Simulation summary

| compound | symmetry | case | theory | remark | result |
|---|---|---|---|---|---|
| Ir2 Si1 Zr1 | - | (001) surface slab, about 10 Å thick, orientation given in the ordered crystal's axes, with nickel in place of the outermost iridium | HSE06 | - | DOS within ~0.2 eV of EF 0.425 states/eV per atom |
| Bi1 Sb1 Se1 Te2 | Cm, #8 | two-dimensional (2D) nanosheet, N = 2 layers | r2SCAN+rVV10 | doubtful | E_vac − E_VBM 5.72 eV |
| CdZn6Se3Te4 | R3m | neutral Te vacancy (site 4 of 4), 42-atom cell, from the pure elements | HSE06 | - | defect formation enthalpy ΔHf 3.35 eV |
| Hf5 N8 Sc3 | R-3m, #166 | - | HISS | - | DOS within ~0.4 eV of EF 0.206 states/eV per atom |
| Cu5 Pt5 Y2 | Pmmm, #47 | neutral H_i center, 24-atom simulation cell | r2SCAN+rVV10 | - | DOS within ~0.4 eV of EF 0.344 states/eV per atom |
| K1 O2 Pr1 | R-3m, #166 | - | PBEsol+SOC | - | DOS within ~0.2 eV of EF 1.417 states/eV per atom; largest local magnetic moment (spin contribution) 1.833 μ_B; largest magnitude of the atomic orbital moment μL 1.302 μ_B |
| Bi2PoSe2 | R3m | sheet, 1 layer | vdW-DF-C09 | doubtful | E_vac − E_VBM 6.03 eV |
| Ag4 Au1(10-11) slab | R-3m, #166 | t_film = 9.9 Å | EAM (force field) | - | E_surf 1.06 J/m² |
| C1 Ga1 Hf1 Ta1 | P-3m1, #164 | - | r2SCAN | - | E_form -0.73 eV per atom |
| In1 Pd2 Sr1(11-20) slab | P63/mmc, #194 | t_film = 9.2 Å | r2SCAN | - | theoretical E_gap 0.00 eV |
| Cs2KRbTe6 | Cm | - | HSE06 | - | a-axis length 11.79 Å; cell length b 8.720 Å; lattice constant c 8.576 Å; volumetric mass density 4.354 g/cm^3; mean NN distance 3.173 Å; angle β between the conventional lattice vectors a and c 90.05 deg |
| Ba2 Mg1 Sn6 | P-3m1, #164 | - | r2SCAN | - | a-axis length 7.039 Å; lattice constant c 6.373 Å; volumetric mass density 6.142 g/cm^3; mean NN distance 3.176 Å; shortest interatomic contact 3.028 Å |
| In1 N8 Sc6 Y1 | C2/m, #12 | neutral In_Sc center (site 1 of 3), supercell size: 32 atoms, reference: pure elements | MACE-MPA-0 (machine-learned potential) | - | defect formation enthalpy ΔHf 4.33 eV |
| Mg5 P1 Rh6 | C2/m, #12 | Fe_Rh center (13-fold site), 1/12 substitution | HSE06 | - | DOS within ~0.4 eV of EF 0.223 states/eV per atom; spin polarization near EF -12.73 %; cell spin magnetic moment 3.475 μ_B; largest local magnetic moment (spin contribution) 3.329 μ_B |
| Ca2In4O7N | P1 | middle pair | PBE0 | - | cell spin magnetic moment 2 μ_B; largest local magnetic moment (spin contribution) 0.701 μ_B |
| Ta5W2 | R-3m | (0001) surface, 6.5 Å film | HISS | - | DOS within ~0.2 eV of EF 0.921 states/eV per atom |
| Au1 Cu1 Ni2 Te8 | C2/m, #12 | - | mBEEF | doubtful: it includes the strain energy of another functional's geometry | alloy formation enthalpy from the P2/m parent compounds NiAuTe4 and NiCuTe4 3.325 meV per atom |
| Rh6 Sb1 Sn1 | Fm-3m, #225 | neutral Vac_Rh center, 32-atom simulation cell | HSE12s | - | DOS within ~0.4 eV of EF 0.590 states/eV per atom |
| Cu2AsSe2S | Cmc21 | (010) surface, 11.0 Å film | HSE12 | - | E_vac − EF 6.05 eV |
| Al3 Co2 Pd1(110) slab | P4/mmm, #123 | t_film = 7.9 Å | r2SCAN | - | DOS within ~0.2 eV of EF 0.324 states/eV per atom; spin polarization near EF -15.64 %; largest local magnetic moment (spin contribution) 1.179 μ_B |
| Ba2CuSn3 | Fmmm | neutral Cu vacancy, 24-atom cell | r2SCAN | - | DOS within ~0.4 eV of EF 0.435 states/eV per atom |
| Ir1 Ni1 O4 | - | (001) surface slab, about 10 Å thick, orientation given in the ordered crystal's axes, with sulfur in place of the outermost oxygen | r2SCAN | doubtful: the cells may be in different spin or electronic states, so their differences needn't come from the stated change | E_vac − EF 5.61 eV |
| H8 Hf3 Se4 Zr1 | R3m, #160 | - | HSE06 | - | V/N 12.0 Å3/atom |
| F6 Li2 W1 | P-31m, #162 | neutral Vac_F center, supercell size: 27 atoms, reference: pure elements | SCAN+rVV10 | doubtful: it includes the strain energy of another functional's geometry | defect formation enthalpy ΔHf 6.10 eV |
| Al10 Cu1 Pt1 W4 | Fmmm, #69 | Zn_Al center (next to 6 Al, 1 Cu, 1 Pt and 4 W), 1/20 substitution | r2SCAN | - | DOS within ~0.4 eV of EF 0.347 states/eV per atom |
| scheelite-type BaWO4 | - | Hf_W center, 1/4 substitution | GW (G0W0 from r2SCAN) | - | theoretical largest Eg near the Fermi energy 4.308 eV; theoretical energy gap between occupied and unoccupied states 1.537 eV |
| InGa2P3 | Pm | As substituting for P (site 6 of 6), 1 in 12 | MACE-MPA-0 (machine-learned potential) | - | substitution energy E_sub 0.10 eV |
| Mg1 Pd4 Pt1 | Cmmm, #65 | neutral Vac_Pd center (site 1 of 2), supercell size: 36 atoms, reference: pure elements | BEEF-vdW | doubtful: it includes the strain energy of another functional's geometry | defect formation enthalpy ΔHf 1.09 eV |
| Al1 Cd1 In1 Se4 | I-4, #82 | P_Se center, 1/20 substitution | HSE06 | doubtful: it includes the strain energy of another functional's geometry | substitution energy E_sub 2.09 eV |
| L21 FeCo2Ga | - | Hf_Ga center, 1/8 substitution | r2SCAN | - | substitution energy E_sub 0.35 eV |
| Pd6AgAl2 | Fmmm | - | vdW-DF-cx | doubtful: it includes the strain energy of another functional's geometry | E_form -0.52 eV per atom |
| Nb1 Rh2 Ru4 Ta1 | Pmm2, #25 | Au_Ru center (site 4 of 4), 1/16 substitution | r2SCAN+SOC | - | DOS within ~0.4 eV of EF 0.839 states/eV per atom |